Calculated properties

* FeCo3 in C2/c, (001)-oriented surface, 8.1 Å film: AM05 total magnetic moment per atom 1.83 μB/atom
* In5GaTe2Se4, atomically thin sheet: PBEsol alloy formation energy referenced to the corresponding In5GaSe6 and In5GaTe6 sheets 10.46 meV per atom